PET-OMat-S (machine-learned potential) run on RhPt₂ (I4/mmm, tetragonal) finished: enthalpy of formation = -0.02 eV per atom